Computed values

diffusion of the pair of substitutional Al and a vacancy on Ta sites along the (10-13) twin boundary in WC-type TaN / r2SCAN (remark: not checked against measurements) / migration activation energy Ea,m parallel to [1-210] 2.51 eV / migration activation energy Ea,m parallel to [30-3-2] 4.99 eV
non-crystalline In-Ga oxide of metal composition In:Ga = 1:5, In atom (with a share of the trapped electrons; neighbours O at 2.13, 2.20, 2.29 and 2.32 Å; nearest metal Ga at 2.86 Å; 1.69 Å from the defect) at an O vacancy (charge 0; the missing O was bonded to 1 In and 2 Ga; nearest metals Ga at 1.4 Å, In at 1.7 Å, Ga at 2.6 Å, Ga at 3.5 Å and Ga at 3.5 Å) / r2SCAN (remark: such values missed their lab check, which had only other elements; a learned potential made the glass; includes a lasting rearrangement of the glass) / C_Q (e²qQ/h) of ¹¹⁵In 376 MHz / electric-field-gradient (EFG) asymmetry η 0.17
monoclinic hafnium oxide, In–Zr defect pair (In_Hf–Zr_Hf), charge +1, spin 1, about C1 symmetry, nucleus: O with 1 Zr at 2.04 Å and 2 Hf at 2.08 to 2.16 Å, 2.67 Å from the atom with the most spin / r2SCAN on HSE06 geometries / quadrupolar coupling constant χ of oxygen-17 -1.87 MHz / spin density integrated over the atom's Voronoi cell 0.107 electrons
SiO2(101) (α-cristobalite, single SiOH: 4.9 nm⁻²), O atom (in C5H5MgO3; bonded to C and O; accepting an H bond from O; one of 2 alike) of the adsorbed product of the step O-Mg(C5H5)* + O3 → O-Mg(C5H5O3)* (earlier: MgCp2 binds at O-H and loses Cp as CpH), adsorbed at a surface density of 0.61 × 10¹⁴ per cm² / r2SCAN on r2SCAN+rVV10 geometries (remark: the product may have lower forms) / ground-state q_Bader(O) -0.59 e
diamond cubic Si in Fd-3m, Au on Si's site next to interstitial vanadium (V, which isn't a vacancy), charge +2, spin 1, about C2v symmetry, nucleus: Si with 4 Si at 2.35 to 2.36 Å, 4.8 Å from the atom with the most spin, mean of 2 alike / r2SCAN on HSE06 geometries (remark: the isotropic part lacks core polarization) / ²⁹Si Fermi contact term -9.32 MHz / ²⁹Si anisotropic hyperfine parameter b (with A∥ = a + 2b) 0.66 MHz
theta-Al2O3 in C2/m, Ga on Al's site next to N on O's site, charge -1, at a 4-fold site of O, Cs symmetry, atom: the defect's N, with 1 Ga and 3 Al as neighbours / RPBE at r2SCAN's lattice / largest wavenumber from the one-atom partial Hessian (rest of the lattice frozen) 860 cm^-1
elementary step CH3CCHCCH3* + * → CH3CCHCCH2* + H* on Ni2Al3(10-11) with Al termination / harmonic transition-state theory on rev-vdW-DF2 (remark: this method missed its lab check on barriers) / log10(k1/s⁻¹), forward step, T = 200 °C 2.6 / log10(k1/s⁻¹), forward step, T = 300 °C 4.3 / log10(k1/s⁻¹), forward step, T = 400 °C 5.6 / log10 of the reverse reaction rate per site in s⁻¹ at unit coverages and 300 °C 4.0
AlN (aluminum nitride), Al self-interstitial (Al_i), overall spin moment 1 μB when the defect charge is 0, 0 μB when it is -1, metastable arrangement when it is -1 / HISS (remark: this method missed its lab check) / (0/-) defect level above the top of the valence band 5.90 eV / (0/-) defect level below the bottom of the conduction band 0.72 eV
rutile tin dioxide in P42/mnm, Ir incorporated on the Sn sublattice (Ir_Sn), charge +1, spin 1, about D2h symmetry, nucleus: Sn with 6 O at 2.05 to 2.09 Å, 3.21 Å from the atom with the most spin, mean of 2 alike / r2SCAN on HSE06 geometries (remark: the isotropic part lacks core polarization) / ¹¹⁹Sn isotropic hyperfine parameter 85.8 MHz / anisotropic ¹¹⁹Sn hyperfine coupling constant b (A∥ = a + 2b) 0.81 MHz
non-crystalline In-Zn oxide of metal composition In:Zn = 1:3, O atom (bonded to 1 In and 3 Zn; 3.10 Å from the defect) at an O vacancy (charge 0; the missing O was bonded to 1 In and 3 Zn; nearest metals In at 1.7 Å, Zn at 1.8 Å, Zn at 2.1 Å, Zn at 2.5 Å and In at 3.3 Å) / r2SCAN (remark: such values missed their lab check; a learned potential made the glass; it may ionize in a larger cell) / C_Q (e²qQ/h) of ¹⁷O -1.88 MHz / electric-field-gradient (EFG) asymmetry η 0.58
interstitial H near the interface of SiO2 on the polar faces of Al0.25Ga0.75N, 3.4 Å into the Al0.25Ga0.75N from interface 1, the metal face, (0001), of Al0.25Ga0.75N against SiO2, bonded to 1 N at charge +1, bonded to 2 Al + 1 Ga at charge -1 / TASK (remark: one site in one model; its depth differs with its charge; the same calculation in HSE06 missed its lab check) / +1/-1 CTL relative to the Al0.25Ga0.75N VBM 2.35 eV
reaction 6 MoF5(g) → Mo(s) + 5 MoF6(g) / optB88-vdW//rev-vdW-DF2 (remark: this method missed its lab check, putting depositions too far uphill) / reaction energy without zero-point or thermal corrections -3.19 eV / Gibbs reaction energy at 200 °C, all gases at 1 bar each -0.97 eV / Gibbs reaction energy at 300 °C, all gases at 1 bar each -0.53 eV / Gibbs reaction energy at 400 °C, all gases at 1 bar each -0.09 eV
Pca21 Sr:HfO2 (6.25% Sr on the cation sublattice, 3.12% compensating V_O on the O sublattice, dopants filling adjacent (001) cation planes in sequence), zero stress, Hf30Sr2O62 supercell, homogeneous switching via Pbcm with O atoms crossing the cation planes / LDA (remark: the same calculation in r2SCAN+rVV10 missed its lab check; real films switch at far lower fields) / forward-switching intrinsic Ec, from the steepest gradient of the energy–polarization path 20.2 MV/cm / homogeneous-switching coercive field from the path's steepest slope, backward 21.1 MV/cm
WSi2 (tungsten disilicide) in I4/mmm, interstitial C (C_i) diffusion / r2SCAN (remark: not checked against measurements) / migration barrier for 3D diffusion without ZPE correction 0.95 eV / 3D migration energy barrier Em with zero-point correction 0.89 eV
MoCl5 on GaN(0001) with the top Ga atoms 75% OH- and 25% H2O-covered, associative (non-dissociative) adsorption at 0.95 nm⁻² / ωB97M-V//r2SCAN+rVV10 (remark: not checked against measurements; the slab has an unscreened polarization field; the surface is metastable, as it has a lower form; at best metastable, as a reacted form is lower in r2SCAN+rVV10; a bond of the surface opens) / electronic adsorption energy ΔE_ads, exothermic negative -1.68 eV
the reaction Al(CH3)2(Cp)* → Al(CH3)(Cp)* + CH3* on Al/Ir-terminated IrAl(110) / harmonic transition-state theory on rev-vdW-DF2 (remark: this method missed its lab check on barriers; an adsorbate's ring lies on the surface, and has nearly left its metal; close to its periodic image, so may depend on the cell's size) / log10(k1/s⁻¹), forward step, T = 200 °C 10.0 / log10(k1/s⁻¹), forward step, T = 300 °C 10.5 / log10(k1/s⁻¹), forward step, T = 400 °C 10.9 / log10 of the reverse reaction rate per site in s⁻¹ at unit coverages and 300 °C 6.8
non-crystalline Ga-Zn oxide of metal composition Ga:Zn = 1:5, H atom (of a hydroxyl; nearest O at 0.966 and 2.21 Å; its O has Zn at 1.99 Å (which has 4 O), Zn at 1.99 Å (4 O), Zn at 2.03 Å (4 O)) at an O vacancy holding two H (charge +2; as one H on metal and a hydroxyl; the missing O was bonded to 2 Ga and 1 Zn; nearest metals Ga at 1.7 Å, Zn at 2.0 Å, Ga at 2.9 Å, Zn at 3.0 Å and Ga at 3.3 Å) / LAK on r2SCAN geometries (remark: such values missed their lab check, which had only other elements; a learned potential made the glass) / electric quadrupole coupling constant C_Q of the ²H nucleus 0.300 MHz / electric-field-gradient (EFG) asymmetry η 0.01
H diffusion along the (11-21)[1-100] symmetric tilt grain boundary in hcp Ti / PBEsol (remark: the same calculation in r2SCAN missed its lab check) / sum of migration energy along [1-100] and any defect formation energy 0.30 eV / sum of migration energy along [11-2-6] and any defect formation energy 0.32 eV / activation energy in the easiest direction minus the bulk value -0.23 eV / activation enthalpy of s·δ·Dgb relative to volume diffusion, lowest-energy direction -0.02 eV
the reaction Ir(hfac)(CO)2* + H* → Ir(CO)2* + Hhfac* on Ir(211), Hhfac: hexafluoroacetylacetone (enol), hfac: hexafluoroacetylacetonate / harmonic transition-state theory on RPBE//rev-vdW-DF2 (remark: the path may rise further; only an estimate, as no saddle converged) / 200 °C forward rate constant per site at unit coverages, log10(k/s⁻¹) 0.6 / 300 °C forward rate constant per site at unit coverages, log10(k/s⁻¹) 2.9 / 400 °C forward rate constant per site at unit coverages, log10(k/s⁻¹) 4.5 / log10 of the reverse reaction rate per site in s⁻¹ at unit coverages and 300 °C -1.2
Mo2C (dimolybdenum carbide) in Pbcn, F bound to the C vacancy / PBEsol on rescaled r2SCAN geometries (remark: not checked against measurements) / log₁₀(N_vac/N_host) for a trapped F fraction of 0.5 at T = 100 °C -10.5 / log₁₀(N_vac/N_host) for a trapped F fraction of 0.5 at T = 400 °C -5.7 / log₁₀(N_vac/N_host) for a trapped F fraction of 0.5 at T = 800 °C -3.5
non-crystalline In-Zn oxide of metal composition In:Zn = 1:2, Zn atom (bonded to 5 O; 2.45 Å from the defect) at interstitial H (charge -1; as a hydroxyl; nearest metals Zn at 2.4 Å, Zn at 2.5 Å, Zn at 2.5 Å, Zn at 2.5 Å and In at 3.1 Å) / r2SCAN (remark: not checked against measurements; a learned potential made the glass; it may ionize in a larger cell; metals trap two of the electrons, and in HSE06 such forms are almost never as stable as charge +1; includes a lasting rearrangement of the glass; without the cell's charged background, about 0.2 eV higher per unit of positive charge; with the core hole its sign may differ) / Zn 1s binding energy shift in the initial-state approximation, relative to the Zn mean in the pristine film 0.08 eV / defect-induced initial-state shift in the Zn 1s binding energy of the same atom 0.22 eV
zinc-blende ZnS, interstitial Mg (Mg_i) diffusion, path: the lowest for long-range travel, charge +2 / PBEsol (remark: a rival form or path lies close; not checked against measurements) / migration volume (positive if pressure raises the barrier) 1.9 Å^3 / biaxial strain sensitivity of the activation energy for migration, (001) plane, tension positive -7 meV/% / lower limit over orientations of the slope of hopping barrier versus tensile strain, uniaxial loading along [110] -20 meV/% / largest (most positive) strain coefficient of the migration energy among orientations, under uniaxial tension along [110] 13 meV/%
bare (111)-oriented palladium surface, surface Pd atom (bonded to H and 9 Pd; level with the adsorbate-free surface's top heavy atom; one of 3 alike) beside reacted SiHMe3 (split into C3H9Si (on Pd) and H (on Pd)), adsorbed at a surface density of 0.95 × 10¹⁴ per cm² / RPBE ΔSCF on r2SCAN+rVV10 geometries (remark: its lab check passed, but had no case like this; other products may be lower) / EB(Pd 3d5/2) (EF = 0, calibrated to one experimental line) 335.05 eV / Pd 3d5/2 CLS relative to the substrate component -0.03 eV
cubic Y2O3 in Ia-3, Al on Y's site next to interstitial H, charge 0, spin 1/2, on the Y site with 6 O at a mean 2.28 Å, about C1 symmetry, nucleus: O with 4 Y at 2.27 to 2.28 Å and 1 H at 2.59 Å, 2.59 Å from the atom with the most spin / r2SCAN on HSE06 geometries (remark: this charge is never the stable one) / quadrupolar coupling constant χ of oxygen-17 -0.97 MHz / spin density integrated over the atom's Voronoi cell 0.040 electrons
W2C in P-31m, Sb on W's site, rich limits set by the pure elements or spontaneous vacancies, ignoring other compounds / optB86b-vdW on r2SCAN geometries (remark: not checked against measurements) / Sb impurity formation energy in the W-rich limit, referenced to bulk Sb 4.37 eV / Sb impurity formation energy in the C-rich limit, referenced to bulk Sb 4.29 eV
zinc-blende GaP in F-43m, Se on P's site, in its lowest form at each charge / HSE06 (remark: not checked against measurements) / formation energy change ΔE_form at the VBM for defect charge +1 and a -1.5% hydrostatic change in cell volume 62 meV / formation energy change ΔE_form at the VBM for defect charge +1 and a +1.5% hydrostatic change in cell volume -61 meV / formation energy at -2% (001) biaxial strain relative to the unstrained crystal, charge state +1, Fermi level at the valence band maximum 172 meV / formation energy at +2% (001) biaxial strain relative to the unstrained crystal, charge state +1, Fermi level at the valence band maximum 40 meV / ΔEf (q = +1, EF = E_VBM) at -1% strain under uniaxial stress along [110] 83 meV / ΔEf (q = +1, EF = E_VBM) at +1% strain under uniaxial stress along [110] 10 meV
non-crystalline In-Ga oxide of metal composition In:Ga = 3:1, O atom (bonded to 2 In and 1 Ga; 3.75 Å from the defect) at interstitial H (charge -1; as a hydroxyl; nearest metals In at 2.5 Å, In at 2.6 Å, In at 2.8 Å, In at 3.0 Å and In at 3.3 Å) / r2SCAN (remark: such values missed their lab check; a learned potential made the glass; it may ionize in a larger cell; metals trap two of the electrons, and in HSE06 such forms are almost never as stable as charge +1) / C_Q (e²qQ/h) of ¹⁷O 3.95 MHz / electric-field-gradient (EFG) asymmetry η 0.64
the reactant complex of the gas-phase protolysis Nb(CH3)3Cl2 + CH3OH → Nb(CH3O)(CH3)3Cl + HCl, singlet / PW6B95-D3(BJ)//ωB97X-D3(BJ) (remark: not checked against measurements) / 298 K enthalpy referenced to the isolated reactants -23.9 kJ mol⁻¹
CHOH on Ru(0001) with 5.9 preadsorbed Cl atoms per nm², surface cell area 1.02 nm² / optB88-vdW//rev-vdW-DF2 (remark: the same calculation in rev-vdW-DF2 missed its lab check on clean surfaces; an adsorbed state may be short-lived) / formation energy w.r.t. CH4(g) + H2O(g) + H2(g) 1.38 eV / weakening of adsorption relative to the clean surface (positive if weaker) 0.21 eV
W (tungsten) in Im-3m, [0-11] step (for a miscut toward (100)) on the (211) surface, average over 8-fold coordinated W atoms (neighbors within 3.28 Å) on the stepped (833) surface with 10.0 Å wide terraces and unreconstructed single-layer steps / PBEsol / displacement Δz from the ideal bulk site along the outward normal of the vicinal surface -0.16 Å / average bond length change relative to bulk -2.7 % / occupied d-band center relative to the Fermi level -2.25 eV
the gas-phase dissociative ionization e⁻ + La(vinyl)3 → La(vinyl)2⁺ + C2H3 + 2 e⁻ / ωB97M-V//ωB97X-D3(BJ) (remark: not checked against measurements) / thermodynamic threshold (T = 0 K) 8.17 eV
InP (indium phosphide), Cd–Cd defect pair (Cd_In–Cd_In), q = -1, S = 1/2, approximately C_2v symmetry / DD-PBE0 on HSE06 geometries (remark: probably depends on the cell's size) / net unpaired spin on all cadmium atoms combined 0.05 electrons / net unpaired spin on all indium atoms combined 0.03 electrons / net unpaired spin on all phosphorus atoms combined 0.92 electrons